Simulation summary

formula & space group & method & remark & result \\
\hline
BaMgSeSO8 & R3 & GGA-PBEsol & - & hole mass (harmonic mean over directions) 2.682 m_e; shear modulus (Hill average) 32.55 GPa; Young's modulus (Hill average) 80.96 GPa; highest zone-centre vibration of the computed cell 1084 cm⁻¹; energy of mixing from BaMgS2O8 and BaMgSe2O8 in the R-3 structure 4.295 meV/atom; Poisson's ratio (Hill average) 0.244 \\
MgTiIrGa & F$\bar{4}$3m & r²SCAN+D3(BJ)+SOC & - & hole mass (harmonic mean over directions) 0.803 m_e \\
RbScHgBr$_6$ & P312 & optPBE-vdW & doubtful & hole mass (harmonic mean over directions) 3.290 m_e \\
Li$_2$HfCl$_6$ & R$\bar{3}$ & GGA-PBEsol & - & hole mass (harmonic mean over directions) 1.757 m_e \\